Compound  Symmetry  Case  Theory  Remark  Result
CH3NH2(a) → CH3NH(a) + H(a) on the Ir(111) facet  -  -  harmonic transition-state theory on optB88-vdW//rev-vdW-DF2  the same calculation in rev-vdW-DF2 missed its lab check on barriers  base-10 logarithm of the forward reaction rate constant in s⁻¹ at 200 °C 2.2; base-10 logarithm of the forward reaction rate constant in s⁻¹ at 300 °C 4.1; base-10 logarithm of the forward reaction rate constant in s⁻¹ at 400 °C 5.5; base-10 logarithm of the per-site reverse rate constant in s⁻¹ at 300 °C and unit coverages 6.0; log₁₀ of the surface reaction probability per collision from the gas phase at 300 °C -0.5
4H-SiC  P63mc, no. 186  Ca_Si, ground-state configuration in each charge state  HSE06  the spin is unsure; not checked against measurements  relaxation volume in charge state 0 13.4 Å³; dE_f/dε for biaxial strain in the (001) plane, tension positive, q = 0 -385 meV/%; slope of defect formation energy vs. axial tensile strain, uniaxial stress in the [100] direction, q = 0 -152 meV/%
uncoated TiN(100) substrate  -  ordered monolayer of the thiol C8H18S (R-SH → RS* + ½ H2, R = octyl)  rev-vdW-DF2  not checked against measurements; a small difference, which magnifies errors  incremental reaction energy per added molecule (3.20 → 3.74 nm⁻², negative if exothermic) -1.9 eV; incremental reaction energy per added molecule (3.74 → 4.48 nm⁻², negative if exothermic) -2.0 eV
clean, distorted cubic TaN(100) surface  -  C atom (bonded to 3 H and Si, and to Ta of the surface) of intact adsorbed SiMe2(NMe2)2, adsorbed at a surface density of 0.65 × 10¹⁴ per cm²  PBEsol ΔSCF on r²SCAN+rVV10 geometries  its lab check passed, but had no case like this; the thin slab distorts; the surface is metastable, as it has a lower form; partly dissociated, with a bond stretched by over 18%; the slab is probably too thin, so it may be 0.4 eV off  binding energy Eb of the carbon 1s level with respect to the Fermi energy after calibration to one experimental line 285.21 eV
Zr(NEtMe)4 adsorbed on amorphous SiO2 with 4.1 OH per nm²  -  coverage 0.69 per nm², reacted: ZrC12H34N4 (with H2 from the surface, on O)  rev-vdW-DF2//r²SCAN+rVV10  the same calculation in r2SCAN+rVV10 missed its lab check; one small patch, and a learned potential made the glass; the surface is metastable, as it has a lower form; other products may be lower  reactive adsorption energy E_ads vs. gas-phase adsorbate (more negative = stronger binding) -3.21 eV
[Co(H2O)6]²⁺ + C4H4O5²⁻ = [Co(C4H4O5)(H2O)3] + 3 H2O (aqueous)  -  ligand, in any protonation state: L-malate  r²SCAN-D4/SMD//B3LYP-D4 with no outer waters  the same calculation in ωB97M-V/SMD missed its lab check; the method's mean absolute error on like measurements is 8.8 log units  decadic logarithm of the complexation constant at 25 °C 14.0
gas-phase addition pathway from MoOCl4 + SiH2Cl2 to Mo(SiH2ClO)Cl5  -  -  ωB97M-V//ωB97X-D3(BJ)  not checked against measurements  ΔH‡ (298 K, singlet path, vs. separated reactants) 115.3 kJ/mol
dissociative electron capture by gaseous ZnHF to give ZnH⁻ and atomic fluorine  -  -  PBE0-D3(BJ)//ωB97X-D3(BJ)  not checked against measurements  thermodynamic threshold energy at 0 K 4.54 eV
CH3N(C)CH2CH2N(CH)CH3 on the Al/Ni-terminated (110) surface of NiAl  -  -  rev-vdW-DF2  this method missed its lab check  E_form (ref. CH4(g), NH3(g), H2(g)) 7.07 eV
the gas-phase ion-pair formation e⁻ + CF2=CH → CF2C⁺ + H⁻ + e⁻  -  parent molecule: 2,2-difluorovinyl radical  PBE0-D3(BJ)//ωB97X-D3(BJ)  not checked against measurements  thermodynamic threshold energy at 0 K 14.63 eV
alpha-Al2O3  -  Ta_i, growth conditions chosen to minimise the dopant's formation energy, Ta chemical potential 0 eV referenced to the element  r²SCAN with HSE06 band edges  a lower state may be missing; not checked against measurements  E_form at the VBM (q = +2) 1.55 eV; E_form at the VBM (q = +1) 6.80 eV; E_form at the VBM (q = 0) 13.84 eV; E_form at the VBM (q = -1) 21.33 eV; E_form at the VBM (q = -2) 28.51 eV; E_form at the VBM (q = -3) 36.61 eV
CCCHO/Rh(211) adsorption system  -  -  rev-vdW-DF2  this method missed its lab check  E_form (ref. CH4(g), H2O(g), H2(g)) 3.63 eV
vacancy-compensated Mg-doped Hf0.5Zr0.5O2 in the antipolar Pbca structure, 3.12% Mg on cation sites, 1.56% V_O on O sites  -  Zr16Hf15MgO63 SQS supercell, one configuration, matched to the polar phase's (001) plane at +2% biaxial strain, own lowest-energy orientation  LDA  not checked against measurements  ΔE relative to the polar Pca2_1 film -24.8 meV per formula unit
one Sb adatom on free-standing 1L 1H-MoS2 with one substitutional Nb (Nb_Mo)  -  transition-state structure for through-plane migration across the sheet  r²SCAN+rVV10  -  nearest-neighbour Sb–Nb distance 2.70 angstrom; deformation energy of the sheet 8.20 eV
In2PtBa  Cmcm, no. 63  DFT-r2SCAN optimised structure, a0 < c0 < b0  PBEsol + Boltzmann transport with a constant relaxation time  the same calculation in r2SCAN missed its lab check on Hall coefficients for a constant mean free path; the mean Hall coefficient's sign depends on the scattering that is assumed  ordinary low-field Hall coefficient RH for B ∥ a at 295 K (negative for electrons) -2.28 ×10⁻¹⁰ m³/C; ordinary RH (B ∥ b, B → 0, 295 K) 5.49 ×10⁻¹⁰ m³/C; low-field ordinary RH (295 K, H ∥ c) 0.698 ×10⁻¹⁰ m³/C; orientationally averaged weak-field ordinary Hall coefficient at 295 K 1.30 ×10⁻¹⁰ m³/C
alpha-Ge  -  Sb_Ge  DD-RSH-CAM  this method missed its lab check  highest stable charge state 1 e; minimum stable charge state 0.00 e
gaseous ZnEt(iBu)  -  name: ethyl(isobutyl)zinc  r²SCAN-D4//ωB97X-D3(BJ)  this method's mean absolute error is over its lab check's limit  ionization energy without geometry relaxation 8.17 eV
a C dangling bond (backed by three Si) near the interface of SiO2 on the polar faces of 4H-SiC (model 2)  -  1.0 Å into the 4H-SiC from interface 2, the C face, (000-1), of 4H-SiC against SiO2, Fermi level at the VBM of 4H-SiC, against H2 molecules  r²SCAN  one site in one model; not checked against measurements  formation energy of the charge state 0 defect from the hydrogen-passivated site 1.98 eV; formation energy of the charge state -1 defect from the hydrogen-passivated site 3.20 eV
clean Cu(111) vs. AlN(0001) with 75% of the top-layer Al atoms capped by NH2 and the other 25% by NH3  -  initial uptake of HfCl4 after the inhibitor butylphosphonic acid (100 Pa; a full layer wherever it stays), 10 Pa precursor partial pressure  transition-state theory on r²SCAN+rVV10 (no better than guessing on published processes)  this method missed its lab check on sticking probabilities; first steps on ideal surfaces, not a film's selectivity; the limits are for a further step that takes 1 s or no time; this approach missed its lab check on selectivity; uptake on Cu(111) is rough  lower bound on the orders of magnitude by which uptake is faster on Cu(111) than on AlN at 150 °C -15.8; lower bound on the orders of magnitude by which uptake is faster on Cu(111) than on AlN at 250 °C -16.0; lower bound on the orders of magnitude by which uptake is faster on Cu(111) than on AlN at 350 °C -15.9; upper bound for the uptake rate on Cu(111) relative to that on AlN, as log10, at 150 °C -8.9; upper bound for the uptake rate on Cu(111) relative to that on AlN, as log10, at 250 °C -7.9; upper bound for the uptake rate on Cu(111) relative to that on AlN, as log10, at 350 °C -7.0
pristine ruthenium (0001) substrate  -  Hf atom (bonded to 4 I, and to 3 Ru of the surface) of intact adsorbed HfI4, adsorbed at a surface density of 0.99 × 10¹⁴ per cm²  r²SCAN on r²SCAN+rVV10 geometries  partly dissociated, with a bond stretched by over 18%  ground-state Bader charge of Hf 1.48 e; final-state Bader charge of Hf, including the core-hole charge 1.07 e; number of electrons gained by the adsorbate on core-hole formation from Bader analysis, which overestimates the charge transfer 1.24
Cu2Sc  I4/mmm, no. 139  -  PBEsol  -  lattice parameter a 3.251 angstrom; c-axis length 8.246 angstrom
gas-phase dissociation AlMe2(nBu) → AlMe(nBu) + CH3  -  -  B2GP-PLYP-D3(BJ)//ωB97X-D3(BJ)  not checked against measurements  energy required to break the bond at T = 0 K 3.47 eV
interstitial F at the coherent interface of C54 TiSi2(001) with O-terminated α-quartz SiO2(0001)  -  most stable interstitial site, one solute atom per 0.59 nm², matched at 1:1 surface cells, rotated by 0.1°, SiO2 strained by -2.9% and -3.4%, with a the shortest axis and c the longest  r²SCAN  not checked against measurements; an idealized interface, with no sites tried inside the SiO2  E_segr vs interstitial solute in bulk TiSi2 (<0 = bound) -3.74 eV
gaseous PtMe⁺  -  singlet, cation of: methylplatinum  ωB97X-D3(BJ)  lacks the spin-orbit correction  net Hirshfeld charge on the Pt atom 0.84 e; Hirshfeld charge on the CH₃ ligand 0.16 e